DFT results

PtIn5 in I4/mcm, neutral In vacancy (10-fold site), 24-atom cell by HSE12s (remark: doubtful) => near-Fermi-level density of states (DOS, window half-width ≈ 0.4 eV) 0.356 states/eV per atom
Y4As3Te in P63/mmc, Se substituting for Te, 1 in 6 by r2SCAN+SOC => near-Fermi-level density of states (DOS, window half-width ≈ 0.4 eV) 0.247 states/eV per atom
Ag₆Au in Fmmm, No. 69 by DFT (PBEsol) => near-Fermi-level density of states (DOS, window half-width ≈ 0.4 eV) 0.264 states/eV per atom
Sc₄BiAsSe₂ in P2/m, No. 10, S-on-Se substitution (site 2 of 2), sublattice concentration 1/8 by DFT-LDA => near-Fermi-level density of states (DOS, window half-width ≈ 0.4 eV) 0.462 states/eV per atom